First-principles data

Y2Sc2Sn2N [I4/mmm]; PBEsol; energy of formation: -1.21 eV/atom
φ-AgIn2 [I4/mcm]; WC; energy of formation: -0.04 eV/atom
TiNiCu2 [P4/nmm, tetragonal]; r2SCAN; energy of formation: -0.18 eV/atom
Cd5Se2Te3 [I-4m2, tetragonal]; r2SCAN; energy of formation: -0.63 eV/atom